Calculated properties

single gas-phase pair of neutral Ca and Mn atoms, lowest-energy electronic solution found, classical scattering integral over the repulsive part of the pair potential, energy as E_CM
functional: scalar-relativistic r²SCAN
remark: not checked against measurements
elastic momentum-transfer cross section Q_m at 100 eV: 3.04 Å²
elastic momentum-transfer cross section Q_m at 300 eV: 1.81 Å²
elastic momentum-transfer cross section Q_m at 1000 eV: 0.971 Å²
elastic momentum-transfer cross section Q_m at 3000 eV: 0.465 Å²

single gas-phase pair of neutral Mn and Bi atoms, lowest-energy electronic solution found, classical scattering integral over the repulsive part of the pair potential, energy as E_CM
functional: scalar-relativistic CCSD(T)
remark: not checked against measurements; less sure, as one determinant describes the pair poorly
elastic momentum-transfer cross section Q_m at 100 eV: 4.98 Å²
elastic momentum-transfer cross section Q_m at 300 eV: 3.09 Å²
elastic momentum-transfer cross section Q_m at 1000 eV: 1.68 Å²
elastic momentum-transfer cross section Q_m at 3000 eV: 0.916 Å²